First-principles data

compound, case, functional, remark, ¹⁷O quadrupole coupling constant (C_Q) [MHz]
amorphous InGaZnO4 of low density (5.24 g/cm³), "O atom (bonded to 1 In and 2 Ga at 1.84 to 2.10 Å), defect-free, quenched sample 5", r2SCAN with semicore states, such values missed their lab check; a learned potential made the glass, 5.39